{"formula": "AgZnVO4", "case": "film with its surfaces parallel to the (100) planes, ~8 Å thick, outermost O replaced by Se", "xc": "PBEsol", "ionization potential (IP) [eV]": 5.6}
{"formula": "Nb5Mo3", "sg": "P4/mmm, no. 123", "case": "(110) surface, thickness t = 4.5 Å", "xc": "r²SCAN", "E_vac − E_F [eV]": 4.5}
{"formula": "Pd4Ni", "sg": "I4/mmm, no. 139", "case": "(101) surface, thickness t = 8.1 Å", "xc": "PBEsol", "remark": "doubtful: two programs disagree under PBEsol", "magnetic moment per atom [μ_B/atom]": 0.4}
{"formula": "Zr2N", "sg": "I4_1/amd, no. 141", "case": "(001) surface, thickness t = 7.1 Å", "xc": "r²SCAN", "surface energy [J/m²]": 1.8}